KSrCuMoO6 (space group F-43m)
functional: DFT (r2SCAN)
magnetic moment: 0.00 Bohr magnetons per atom

TiNbMo (space group P-3m1)
functional: DFT (r2SCAN)
E_f: -0.08 eV per atom